Simulation summary

According to r2SCAN+rVV10, a 6-layer stack of BN in Ab Bc Ca Bc Ab Bc stacking (sites lettered from the bottom, anions in capitals) (remark: not checked against measurements) has a mean electrostatic potential at layer 5's atoms minus layer 4's (from the bottom) of -123.1 mV, an electron transfer upward from layer 4 to layer 5 of 3.27 ×10¹² cm⁻², a mean electrostatic potential at layer 6's atoms minus layer 5's (from the bottom) of 90.3 mV and an electron transfer upward from layer 5 to layer 6 of -2.99 ×10¹² cm⁻².
According to r2SCAN+rVV10, a 5-layer stack of InSe in AbbA BccB CaaC BccB AbbA stacking (stacking listed bottom to top, anions in uppercase) (remark: not checked against measurements) has a mean electrostatic potential at layer 5's atoms minus layer 4's (from the bottom) of -13.0 mV and an electron transfer upward from layer 4 to layer 5 of -0.19 ×10¹² cm⁻².